compound  symmetry  case  functional  remark  formation energy from the elements [eV per atom]
DyLaRu6B4  P6/mmm  -  MACE-MPA-0 (machine-learned potential)  -  -0.44
Al5InN6  C2/m  -  GGA-PBE  doubtful: it includes the strain energy of another functional's geometry  -0.88
AlNbTe4  P2/m, #10  -  SCAN  doubtful: it includes the strain energy of another functional's geometry  -0.32
Cd3SeTe2  Cm, #8  -  GGA-PBE  -  -0.50
Al2H3P3O9  P63/m, #176  -  r²SCAN  doubtful: it includes the strain energy of another functional's geometry  -2.23
ordered Al0.625In0.375P0.375As0.25Sb0.375  Pm, #6  -  LDA  doubtful: it includes the strain energy of another functional's geometry  -0.24
RuCuAg  I4mm, #107  -  PET-OMAD-S (machine-learned potential)  -  0.38
In3Se2S  Cm, #8  2D form, 1 layer  PBE+D3(BJ)  -  -0.46
BiSbI6  R3  sheet, 1 layer  r2SCAN+D3(BJ)  doubtful: it includes the strain energy of another functional's geometry  -0.65
Na3AsSe3  P213, #198  -  SevenNet-l3i5 (machine-learned potential)  -  -0.82
CsKAgBiI4Br2  I-4m2  -  WC  doubtful: it includes the strain energy of another functional's geometry  -1.04
NbW2  I4/mmm, #139  -  PET-OMat-S (machine-learned potential)  -  -0.05
Ta3CrSe8  -  2D form  LDA  -  -0.67
HfNbSe4  P2/m  sheet, 1 layer  GGA-PBE  doubtful: it includes the strain energy of another functional's geometry  -1.05
orthorhombic LaScO3  Pnma  -  GGA-PBE  doubtful: it includes the strain energy of another functional's geometry  -3.61
ZrSn2S6  -  sheet  rSCAN  doubtful: it includes the strain energy of another functional's geometry  -0.89